Simulation summary

## Hf4GaO8 in #216, ε_biax = -0.5% in the (001) plane
HSE06 results
density of states within about 0.4 eV of the Fermi energy: 0.203 states/eV per atom
strain-induced change in total energy: 0.285 meV atom⁻¹
⟨σ_∥⟩ (tension positive): -0.578 GPa

## Ge5Te6 in #166, biaxially strained by +2% in the (0001) plane, cell otherwise fixed
r2SCAN+rVV10 results
density of states within about 0.4 eV of the Fermi energy: 0.482 states/eV per atom
strain-induced change in total energy: 6.595 meV atom⁻¹
⟨σ_∥⟩ (tension positive): 1.895 GPa